First-principles data

## Ba<sub>4</sub>Mo<sub>2</sub>S<sub>5</sub>O<sub>3</sub> (space group #12)
r²SCAN results
remark: doubtful: the cell and its end members may not have kept one structure
energy of mixing ΔE<sub>mix</sub> (reference states: Ba<sub>2</sub>MoO<sub>4</sub> and Ba<sub>2</sub>MoS<sub>4</sub>, both in space group I4/mmm): 16.98 meV/atom